crystal, symmetry, system, functional, remark, work function φ [eV]
tetragonal Cu1 Pd3 Pt2(1 0 1) surface, "P4/mmm, No. 123", 10.7 Å thick film, HSE06, -, 4.92
hexagonal Ba1 Pt1 Zn1(11-20) surface, "P6_3/mmc, No. 194", 4.4 Å thick film, optB88-vdW, doubtful, 1.62
hexagonal B1 P1 Ta2(11-20) surface, "P6_3/mmc, No. 194", 6.6 Å thick film, HSE06, -, 4.39
ScZr2Fe, Pnma, "(100) surface, 9.4 Å film", PBEsol, -, 3.53
V2W7, P-3m1, "(10-10) surface, 3.8 Å film", PBEsol, -, 4.39
trigonal Cu2 Ir1 Mg3(10-10) surface, "P-3m1, No. 164", 11.4 Å thick film, PBEsol, -, 3.83
monoclinic Ag2 Ca1 F8 Zn1(0 1 0) surface, "C2/m, No. 12", 3.4 Å thick film, PBEsol, -, 7.52
rhombohedral Au2 In2 Ni3(0001) surface, "R-3m, No. 166", 13.3 Å thick film, WC, -, 4.36
cubic Al1 Nb1 Ni1 Ru1(1 1 0) surface, "F-43m, No. 216", 6.4 Å thick film, r²SCAN, -, 4.40
cubic Nb1 Ni1 Sn1(1 1 0) surface, "F-43m, No. 216", 8.4 Å thick film, r2SCAN+rVV10, -, 4.83
tetragonal Ta8 Zn1(1 0 0) surface, "I4/mmm, No. 139", 9.6 Å thick film, vdW-DF2, -, 4.32
As2 Se1 Te2, -, "neutral As antisite on the Se site in a sheet, simulation box of 60 atoms", WC, -, 4.85
Hf5Ga, Cmmm, "(010) surface, 13.1 Å film", HSE06, -, 3.98
rhombohedral Hf2 Mg2 Pt3(10-11) surface, "R-3m, No. 166", 3.9 Å thick film, r2SCAN+D3(BJ)-ATM, -, 3.22
Pt1 Se3 Te1 V1, -, "substitutional I on the Se site (site 3 of 3) in a sheet, dopant: I, 5.56%", PBEsol, doubtful, 4.70
Sc2 Y3, -, "slab cut parallel to the (001) plane, thickness ≈ 8 Å, indexed as {11-21} in the underlying hexagonal cell", HSE12s, -, 3.20
Ir2 Pt1 Ti3, -, "slab cut parallel to the (101) plane, film thickness ca. 11 Å, Miller indices {301} in the underlying tetragonal lattice, Rh substitution at the outermost Ir positions", PBEsol, -, 4.14
InSbSe3, -, "Pb substituting for In in a sheet, 25% Pb", r²SCAN, doubtful, 5.45
tetragonal Pt2 Ta1(0 0 1) surface, "I4/mmm, No. 139", 4.2 Å thick film, LDA, -, 5.82
tetragonal Co5 Nb1 Ti4(1 0 1) surface, "P4/mmm, No. 123", 11.4 Å thick film, PBEsol, -, 4.00
MnSbTe, -, "neutral Sb vacancy in a sheet, 36-atom cell", r²SCAN, doubtful, 4.81
monoclinic Ge1 Pt1 Zr2(0 1 0) surface, "P2_1/m, No. 11", 7.8 Å thick film, r²SCAN, -, 3.80
tetragonal Ag1 Ca1 Sr1(1 0 0) surface, "I4mm, No. 107", 9.5 Å thick film, PBEsol+D3(BJ), -, 3.08
AsP, -, "Si substituting for As in a sheet, 1 in 24", r2SCAN+D3(BJ), -, 5.13
monoclinic C1 Y1(0 1 0) surface, "C2/m, No. 12", 8.7 Å thick film, HSE06, -, 3.19
ScPdIn2, C2/m, "(110) surface, 11.2 Å film", HSE12, -, 3.89
monoclinic Fe1 Pd1 Sb4(0 1 0) surface, "P2_1/c, No. 14", 6.4 Å thick film, TM, "doubtful: the cells may differ in a second way, such as a distortion that only some of them made, so their differences needn't come from the stated change", 4.47
tetragonal Ca3 Mg4 Sc1(1 1 0) surface, "P4/mmm, No. 123", 5.3 Å thick film, HSE06, -, 3.10
cubic Al1 Y2 Zn1(1 1 0) surface, "Fm-3m, No. 225", 7.5 Å thick film, PBEsol, -, 3.73
monoclinic C3 O2 Ti6(1 1 0) surface, "C2/m, No. 12", 4.3 Å thick film, PBEsol, -, 3.25
tetragonal Ga1 Sn2 Zr5(1 0 1) surface, "I4/mcm, No. 140", 12.2 Å thick film, HSE06, -, 3.55
orthorhombic Au4 Si1(0 0 1) surface, "C222_1, No. 20", 11.7 Å thick film, HSE06, -, 4.91